Simulation summary

ordered Sr₁.₅Ca₀.₅Pd₂CuGe₃ (Cm, no. 8)
functional: r2SCAN
average distance between Ca and its 14 nearest neighbours: 3.285 Å
average distance between Sr and its 14 nearest neighbours: 3.328 Å